Simulation summary

tetragonal Y2PoO2 (space group #139) | r2SCAN | me* (DOS): 3.1 m0 | effective density of states in the conduction band at room temperature: 1.3e+20 cm^-3 | gap to the next-higher conduction band: 1.30 eV | mh*: 0.37 m0 | valence band DOS mass: 2.6 m0 | valence band effective density of states Nv at room temperature: 1.1e+20 cm^-3
orthorhombic Cu3AgS2 (space group #72) | r2SCAN | me* (DOS): 0.29 m0 | effective density of states in the conduction band at room temperature: 3.9e+18 cm^-3 | gap to the next-higher conduction band: 0.53 eV | mh*: 1.2 m0 | valence band DOS mass: 1.9 m0 | valence band effective density of states Nv at room temperature: 6.7e+19 cm^-3